Simulation summary

Compound, Space group, Method, Result
LaCo2Zn2, C2/m, r²SCAN, number of electrons in occupied 5d states per La atom 2.6; DOS-weighted average of E − E_F over occupied La 5d states -2.41 eV; number of electrons in occupied 4f states per La atom 0.2; DOS-weighted average of E − E_F over occupied La 4f states -1.64 eV; number of electrons in occupied 3d states per Co atom 7.9; DOS-weighted average of E − E_F over occupied Co 3d states -2.23 eV
trigonal Tl2Ni3PdSe6, P-3m1, r²SCAN, number of electrons in occupied 6s states per Tl atom 1.9; centre of gravity of the occupied Tl 6s states with respect to the top of the valence band -5.44 eV; number of electrons in occupied 6p states per Tl atom 1.2; number of electrons in occupied 3d states per Ni atom 8.7; centre of gravity of the occupied Ni 3d states with respect to the top of the valence band -1.89 eV; number of electrons in occupied 4d states per Pd atom 8.7
monoclinic PtO(PO4), C2/c, r²SCAN, number of electrons in occupied 5d states per Pt atom 7.3; DOS-weighted average of E − E_F over occupied Pt 5d states -4.51 eV; number of electrons in occupied 3p states per P atom 1.1; DOS-weighted average of E − E_F over occupied P 3p states -5.79 eV; number of electrons in occupied 2p states per O atom 4.9; DOS-weighted average of E − E_F over occupied O 2p states -3.55 eV
Ba3O2F, Immm, r²SCAN, number of electrons in occupied 5p states per Ba atom 5.8; DOS-weighted average of E − E_F over occupied Ba 5p states -14.45 eV; number of electrons in occupied 2p states per O atom 5.3; DOS-weighted average of E − E_F over occupied O 2p states -4.22 eV; number of electrons in occupied 2p states per F atom 5.7; DOS-weighted average of E − E_F over occupied F 2p states -8.01 eV
Ba3AlSb3, Cmce, r2SCAN+rVV10, number of electrons in occupied 5p states per Ba atom 6.0; centre of gravity of the occupied Ba 5p states with respect to the top of the valence band -13.47 eV; number of electrons in occupied 3p states per Al atom 2.1; number of electrons in occupied 5s states per Sb atom 1.7; centre of gravity of the occupied Sb 5s states with respect to the top of the valence band -8.34 eV; number of electrons in occupied 5p states per Sb atom 4.5
tetragonal CsKCd2F6, P4/mmm, r²SCAN, number of electrons in occupied 2p states per F atom 5.8; centre of gravity of the occupied F 2p states with respect to the top of the valence band -1.97 eV
tetragonal YPt6Sb, P4/mmm, r²SCAN, number of electrons in occupied 4d states per Y atom 2.2; DOS-weighted average of E − E_F over occupied Y 4d states -3.70 eV; number of electrons in occupied 5d states per Pt atom 9.0; DOS-weighted average of E − E_F over occupied Pt 5d states -3.38 eV; number of electrons in occupied 5s states per Sb atom 1.7; DOS-weighted average of E − E_F over occupied Sb 5s states -10.45 eV
monoclinic HfNb2Mo8, C2/m, r²SCAN, number of electrons in occupied 5d states per Hf atom 3.0; DOS-weighted average of E − E_F over occupied Hf 5d states -2.15 eV; number of electrons in occupied 4d states per Nb atom 4.2; DOS-weighted average of E − E_F over occupied Nb 4d states -2.25 eV; number of electrons in occupied 4d states per Mo atom 5.2; DOS-weighted average of E − E_F over occupied Mo 4d states -2.41 eV
GaSeF, Pnnm, r2SCAN+rVV10, number of electrons in occupied 4s states per Ga atom 0.9; centre of gravity of the occupied Ga 4s states with respect to the top of the valence band -5.93 eV; number of electrons in occupied 4p states per Ga atom 1.2; centre of gravity of the occupied Ga 4p states with respect to the top of the valence band -3.31 eV; number of electrons in occupied 4p states per Se atom 4.2; centre of gravity of the occupied Se 4p states with respect to the top of the valence band -1.87 eV
orthorhombic Hf6CoZn5, Immm, r²SCAN, number of electrons in occupied 5d states per Hf atom 3.5; DOS-weighted average of E − E_F over occupied Hf 5d states -1.96 eV; number of electrons in occupied 3d states per Co atom 7.7; DOS-weighted average of E − E_F over occupied Co 3d states -2.43 eV; number of electrons in occupied 3d states per Zn atom 9.9; DOS-weighted average of E − E_F over occupied Zn 3d states -7.36 eV
monoclinic Y2NiIr2, C2/c, r²SCAN, number of electrons in occupied 4d states per Y atom 2.0; DOS-weighted average of E − E_F over occupied Y 4d states -2.65 eV; number of electrons in occupied 3d states per Ni atom 8.8; DOS-weighted average of E − E_F over occupied Ni 3d states -1.56 eV; number of electrons in occupied 5d states per Ir atom 8.1; DOS-weighted average of E − E_F over occupied Ir 5d states -2.77 eV
Fr2YbF4, I4/mmm, r²SCAN, number of electrons in occupied 5d states per Yb atom 0.8; DOS-weighted average of E − E_F over occupied Yb 5d states -8.76 eV; number of electrons in occupied 4f states per Yb atom 13.8; DOS-weighted average of E − E_F over occupied Yb 4f states -0.30 eV; number of electrons in occupied 2p states per F atom 5.7; DOS-weighted average of E − E_F over occupied F 2p states -7.60 eV
orthorhombic BaPd5As3, Cmcm, r²SCAN, number of electrons in occupied 5p states per Ba atom 6.0; DOS-weighted average of E − E_F over occupied Ba 5p states -13.88 eV; number of electrons in occupied 4d states per Pd atom 9.3; DOS-weighted average of E − E_F over occupied Pd 4d states -3.30 eV; number of electrons in occupied 4s states per As atom 1.7; DOS-weighted average of E − E_F over occupied As 4s states -11.69 eV
hexagonal LaTeF, P63/mmc, r²SCAN, number of electrons in occupied 5d states per La atom 1.5; centre of gravity of the occupied La 5d states with respect to the top of the valence band -3.45 eV; number of electrons in occupied 4f states per La atom 0.2; centre of gravity of the occupied La 4f states with respect to the top of the valence band -2.52 eV; number of electrons in occupied 5s states per Te atom 1.7; centre of gravity of the occupied Te 5s states with respect to the top of the valence band -10.13 eV
Ba2AgTl3, Cm, r²SCAN, number of electrons in occupied 5p states per Ba atom 5.9; DOS-weighted average of E − E_F over occupied Ba 5p states -14.27 eV; number of electrons in occupied 4d states per Ag atom 9.9; DOS-weighted average of E − E_F over occupied Ag 4d states -4.63 eV; number of electrons in occupied 6s states per Tl atom 1.5; DOS-weighted average of E − E_F over occupied Tl 6s states -6.47 eV
monoclinic BaAgMgF6, C2/m, r²SCAN, number of electrons in occupied 4d states per Ag atom 9.3; centre of gravity of the occupied Ag 4d states with respect to the top of the valence band -2.19 eV; number of electrons in occupied 5p states per Ba atom 5.9; centre of gravity of the occupied Ba 5p states with respect to the top of the valence band -9.52 eV; number of electrons in occupied 2p states per F atom 5.8; centre of gravity of the occupied F 2p states with respect to the top of the valence band -2.34 eV